{"formula": "YMo6Se8", "sg": "R-3", "case": "Br substituting for Se (next to 3 Mo and 1 Y), 1 in 16", "xc": "vdW-DF-C09", "density of states N(E) averaged over approximately E_F ± 0.4 eV [states/eV per atom]": 0.286}
{"formula": "D0a Cu3Ti(100) slab", "case": "4.3 Å film", "xc": "r2SCAN", "computed bandgap [eV]": 0.00}
{"formula": "rhombohedral MnPbNa2Br6", "sg": "#146", "xc": "r2SCAN+rVV10", "maximum site-projected spin moment [Bohr magnetons]": 4.610}
{"formula": "orthorhombic Zn2Hg2CdSe5(010) slab", "sg": "#44", "case": "4.2 Å film", "xc": "PBEsol", "surface energy σ [J/m2]": 0.24}
{"formula": "LiTl2TiCl6", "case": "(10-10) film, about 12 Å thick (on the ordered crystal's own axes), with F for the outermost Cl", "xc": "HSE06", "computed bandgap [eV]": 2.88}
{"formula": "Ta3Ru", "sg": "P4/mmm", "xc": "optB86b-vdW", "mean atomic volume [Å^3/atom]": 16.8}
{"formula": "monoclinic Al5Ti(010) slab", "sg": "#12", "case": "12.8 Å film", "xc": "r2SCAN", "work function Φ [eV]": 3.98}
{"formula": "tetragonal AlAg(100) slab", "sg": "#123", "case": "10.0 Å film", "xc": "r2SCAN", "surface energy σ [J/m2]": 1.02}